[DFT-PBEsol] CoSi [R3], under +1.6% of biaxial strain in the (111) plane: lattice constant a = 6.302 Å, lattice constant c = 7.512 Å